Calculated properties

Crystal	Symmetry	Theory	Remark	Hole effective mass mh* harmonically averaged over directions [m_0]
Zn5S2Se2Te	R3m	r2SCAN	-	0.322
BaZn₂P₂	#164	LDA	doubtful: the gap is so narrow that the bands may be inverted	0.203
ordered Na₀.₂₅Li₀.₇₅Cl₀.₇₅Br₀.₂₅	#221	LDA	-	1.074
CaAl2C2	P-3m1	r2SCAN	-	0.476
HfSi3C4	P-4m2	r2SCAN	doubtful	0.723
ordered Cs₂MgSn₀.₅Si₀.₅	#38	r2SCAN	-	0.946
BaGa₂O₄	#88	EV93	-	1.086
ordered Sr₀.₇₅Ba₀.₂₅S	#221	mBEEF	-	0.663